{"compound": "Ta2GaC MAX phase", "method": "MS-PBEl", "DOS within ~0.2 eV of EF [states/eV per atom]": 0.372}
{"compound": "ScGa2Al3", "space_group": "P-4m2", "method": "DFT-HSE06", "DOS within ~0.2 eV of EF [states/eV per atom]": 0.408}
{"compound": "CaLa2InN", "space_group": "P4/mmm", "method": "LDA (VWN)", "DOS within ~0.2 eV of EF [states/eV per atom]": 0.511}
{"compound": "MgPtZn", "space_group": "Amm2", "method": "r2SCAN+SOC", "DOS within ~0.2 eV of EF [states/eV per atom]": 0.261}
{"compound": "PtPdTe3S", "space_group": "P3m1", "method": "rev-vdW-DF2", "DOS within ~0.2 eV of EF [states/eV per atom]": 0.522}
{"compound": "Ir3Zn", "space_group": "Cmmm", "method": "DFT-HSE06", "DOS within ~0.2 eV of EF [states/eV per atom]": 0.620, "Fermi velocity averaged over the Fermi surface [10⁵ m/s]": 5.725, "modulus of rigidity (Hill average) [GPa]": 138.5, "Hill-averaged Young's modulus [GPa]": 361.2, "Poisson's ratio (Voigt–Reuss–Hill average)": 0.304, "aggregate compressional wave velocity VP [km/s]": 5.072}
{"compound": "TaInS2", "space_group": "P-6m2", "system": "uniaxial [0001] strain of -1.2%", "method": "DFT-r2SCAN", "DOS within ~0.2 eV of EF [states/eV per atom]": 0.320, "Fermi velocity averaged over the Fermi surface [10⁵ m/s]": 5.207, "intraband plasma frequency ωp (isotropic average) [eV]": 3.559, "basal-plane Drude plasma energy ħω_p [eV]": 3.870, "bare c-axis plasma frequency ωp,c [eV]": 2.837, "product of resistivity and electron mean free path, averaged over directions [10⁻¹⁶ Ω m²]": 23.00}
{"compound": "ordered CuS0.8Te0.2", "space_group": "R3m", "method": "rMS-RPBEl", "DOS within ~0.2 eV of EF [states/eV per atom]": 0.782}
{"compound": "Mg2Nb2Ti", "space_group": "I4/mmm", "method": "DFT-r2SCAN", "DOS within ~0.2 eV of EF [states/eV per atom]": 0.872}
{"compound": "1T-NbTe2", "method": "rVV10", "DOS within ~0.2 eV of EF [states/eV per atom]": 0.729, "Fermi velocity averaged over the Fermi surface [10⁵ m/s]": 4.034}
{"compound": "MgP3", "space_group": "R-3m", "system": "on the lattice of AlP3", "method": "optB88-vdW", "DOS within ~0.2 eV of EF [states/eV per atom]": 0.359}
{"compound": "HfAu2Cu", "space_group": "P4/mmm", "method": "DFT-HSE06", "DOS within ~0.2 eV of EF [states/eV per atom]": 0.566, "Fermi velocity averaged over the Fermi surface [10⁵ m/s]": 5.388}